DFT results

We ran DFT (r2SCAN) on C substituting for Si at the coincidence interface of tetragonal WSi2(110) with Si-terminated 3C-SiC(111) (one solute atom per 0.71 nm², matched at 4:9 surface cells, rotated by 0.2°, SiC strained by -1.7% and -2.5%) (remark: not checked against measurements; an idealized interface, with no sites tried inside the SiC; a lower, rearranged form isn't counted; includes a transfer of charge that parted faces wouldn't have) and found that its free-surface segregation energy from a substitutional site in bulk WSi2 (negative if bound) (solute on the SiC fracture surface) is -2.23 eV.